Q: What does DFT (PBEsol) give for the RuGeSi (0 0 1) surface [P4/nmm, No. 129] (slab thickness = 21.5 Å)?
A: The specific surface energy is 1.21 J/m2.

Task: estimate the mBEEF result for the Cu2SbTe3 (0 1 0) surface [Cc, No. 9] (slab thickness = 14.7 Å) (remark: doubtful: it includes the strain energy of another functional's geometry).
Answer: specific surface energy 0.05 J/m2

Q: What does r2SCAN+D3(BJ) give for an Ir dopant on a Te site (6-fold site) in beta-As2Te3 (1-in-21 replacement) (remark: doubtful)?
A: The ΔE_sub is 1.01 eV.

Q: What does r2SCAN+rVV10 give for WMo3S6Te2 [P-6m2]?
A: The unit-cell parameter a is 3.253 Å and the c-axis length is 25.84 Å.

Q: What does PET-OMat-S (machine-learned potential) give for ZnAlPS [Cm, No. 8]?
A: The volume is 20.5 Å^3/atom.

Task: estimate the DFT (r2SCAN) result for a neutral Zn vacancy defect (site 1 of 4) in CaSc2Zn9 [C2/m, No. 12] (relative to the pure elements, supercell of 36 atoms).
Answer: defect formation energy 1.84 eV

Q: What does DFT (PBEsol) give for the (001) surface of InSnI3 [C2/m] (11.6 Å film)?
A: The specific surface energy is 0.08 J/m2.

Q: What does PBEsol+DMFT give for MgMoFe4 [F-43m, No. 216]?
A: The largest long-lived d-shell local moment in the paramagnetic state is 1.076 Bohr magnetons and the largest instantaneous d-shell magnetic moment is 2.070 Bohr magnetons.

Q: What does SOGGA give for Mn6BSiGe [P-6]?
A: The enthalpy of formation is -0.34 eV per atom.

Q: What does hybrid DFT (HSE06) give for the ordered Mg0.25Hg0.25Zn0.5Te (11-20) surface [P3m1, No. 156] (slab thickness = 6.6 Å)?
A: The E_vac − E_VBM is 5.89 eV.

Q: What does PBEsol+DMFT give for the Pt4Ni3Ga (1 0 0) surface [I4/mmm, No. 139] (slab thickness = 5.8 Å)?
A: The largest long-lived d-shell local moment in the paramagnetic state is 0.675 Bohr magnetons, the largest instantaneous d-shell magnetic moment is 1.070 Bohr magnetons and the mass enhancement m*/m is 2.211.

Q: What does WC give for CsCdVCl6 [P312, No. 149]?
A: The maximum local spin moment is 1.809 Bohr magnetons.

Q: What does r2SCAN+SOC give for a neutral Ag vacancy defect (next to 9 Ag and 3 Cu) in Ag4Cu3 [R-3m, No. 166] (Ag-rich environment, 28 atoms per supercell) (remark: doubtful: it includes the strain energy of another functional's geometry)?
A: The defect formation energy is 0.75 eV.

Q: What does PET-OMat-S (machine-learned potential) give for ZrNiB4 [Cmmm, No. 65]?
A: The softest optical mode frequency at q = 0 (negative if unstable) is 149.3 cm^-1.

Task: estimate the hybrid DFT (HSE06) result for Fe8Al2Si [C2/m].
Answer: electronic density of states near the Fermi level (within about 0.4 eV) 0.344 states/eV per atom, spin polarization around the Fermi energy -30.35 % and maximum local spin moment 2.867 Bohr magnetons

Q: What does r2SCAN+SOC give for the Ba2Au2Sn (0 1 0) surface [Immm, No. 71] (slab thickness = 12.8 Å)?
A: The electronic density of states near the Fermi level (within about 0.2 eV) is 0.376 states/eV per atom.